{"formula": "Co(0001) (clean surface)", "case": "surface Co atom (bonded to 9 Co, and to O of the adsorbate; 0.2 Å above the adsorbate-free surface's top heavy atom; one of 6 alike) beside reacted MeSO3H (split into CH3O2S (on Co) and OH (on Co)), surface coverage 1.19 nm⁻²", "xc": "r²SCAN on r²SCAN+rVV10 geometries", "remark": "other products may be lower", "Bader atomic charge q(Co) in the electronic ground state [e]": 0.20, "Bader charge on core-ionised Co, counting the hole's positive charge [e]": 0.08, "local spin moment m_s(Co) in the ground state [μB]": 1.93, "m_spin at the Co site (core hole present) [μB]": 0.59, "initial-state Co 2p3/2 CLS range over like atoms (max − min) [eV]": 0.10}
{"formula": "bare CoSi2(111), ending in a Si-Co-Si trilayer", "case": "surface Co atom (bonded to 6 Si, and to N of the adsorbate; 0.5 Å below the adsorbate-free surface's top heavy atom; one of 2 alike) beside reacted NF3 (split into N (on Co and Si) and 3 × F (on Si)), coverage 0.91 per nm²", "xc": "r²SCAN on r²SCAN+rVV10 geometries", "remark": "other products may be lower", "Bader atomic charge q(Co) in the electronic ground state [e]": -0.63, "Bader charge on core-ionised Co, counting the hole's positive charge [e]": -0.41}